1. wurtzite ZnO (space group No. 186), Mg$_{Zn}$-Cu$_{Zn}$ associate, charge +1, spin 1, about C1 symmetry, nucleus: Zn with 4 O at 1.95 to 2.04 Å, 3.29 Å from the atom with the most spin: HSE06 (remark: the isotropic part lacks core polarization) ⁶⁷Zn principal hyperfine coupling constant (smallest in magnitude) -3.06 MHz, ⁶⁷Zn HFC tensor eigenvalue of intermediate magnitude -3.60 MHz, ⁶⁷Zn principal hyperfine coupling constant (largest in magnitude) -4.63 MHz
2. rutile SnO$_2$, Cu$_{i}$ defect, q = +2, 1 unpaired spin, defect density 1e20 cm⁻³, without phonon-carrier scattering: HSE06 (partly with r2SCAN force constants) + T-matrix and Boltzmann transport (remark: the same calculation in r2SCAN missed its lab check on dopants that give free carriers; the defect's scattering is probably a little low; leaves out scattering by the defect's spin or reorientation) mean phonon-defect scattering rate τ⁻¹ at a frequency of 1.5 THz 4.0 ns⁻¹, mean phonon-defect scattering rate τ⁻¹ at a frequency of 2 THz 17 ns⁻¹, mean phonon-defect scattering rate τ⁻¹ at a frequency of 3 THz 88 ns⁻¹, mean phonon-defect scattering rate τ⁻¹ at a frequency of 4 THz 100 ns⁻¹, mean phonon-defect scattering rate τ⁻¹ at a frequency of 6 THz 120 ns⁻¹, mean phonon-defect scattering rate τ⁻¹ at a frequency of 8 THz 110 ns⁻¹
3. amorphous mixed oxide of indium, gallium and zinc in the atomic proportions 3:2:1, O atom (neighbours Ga at 1.86 Å (which has 4 O), Ga at 1.94 Å (5 O), Zn at 2.05 Å (5 O), In at 2.36 Å (6 O); 2.26 Å from the defect) at an O vacancy (charge +2; the missing O was bonded to 1 In, 2 Ga and 1 Zn; nearest metals In at 2.3 Å, Ga at 2.3 Å, Ga at 2.4 Å, Zn at 2.9 Å and Ga at 3.0 Å): LAK on r2SCAN geometries (remark: such values missed their lab check; a learned potential made the glass) oxygen-17 quadrupolar coupling C_Q 3.23 MHz, asymmetry η$_Q$ of the quadrupole coupling tensor 0.79
4. amorphous gallium-zinc oxide (5:1 Ga:Zn), Zn atom (bonded to 4 O; to 5 O without the defect; 3.46 Å from the defect) at an O vacancy (charge 0; the missing O was bonded to 3 Ga; nearest metals Ga at 1.5 Å, Ga at 1.7 Å, Ga at 2.9 Å, Ga at 3.0 Å and Zn at 3.5 Å): r2SCAN (remark: such values missed their lab check; a learned potential made the glass) zinc-67 quadrupolar coupling C_Q 39.8 MHz, asymmetry η$_Q$ of the quadrupole coupling tensor 0.45